Calculated properties

## orthorhombic perovskite OsSrO3
r2SCAN meta-GGA results
net magnetization: 0.40 Bohr magnetons per atom

## Cd2AgCsTe3 (P4_2/mmc)
HSE06 hybrid DFT results
theoretical lowest direct bandgap: 0.91 eV

## MnBeB (P-62m)
DFT (PBE) results
ρ_calc: 5.43 g/cm³
atomization energy per atom: 5.07 eV per atom
density of states at the Fermi level: 0.15 per eV per atom

## MoMnO4 (P6_3mc)
r2SCAN+U results
ΔE_f: -1.98 eV per atom
observed: MoMnO4 (monoclinic, C2/m): formation enthalpy -1191.6 kJ/mol, or -2.0584 eV/atom (298 K)

## La2CsI5 (I4/mcm)
r2SCAN+rVV10 results
ΔE_f: -1.67 eV per atom

## Ca4Ga3 (P4/nmm)
r2SCAN meta-GGA results
theoretical E_gap: 0.00 eV

## Pb5Bi2O8 (P1)
r2SCAN+rVV10 results
theoretical E_gap: 1.95 eV

## MnV3O12H12 (P1)
r2SCAN+U+rVV10 results
net magnetization: 0.36 Bohr magnetons per atom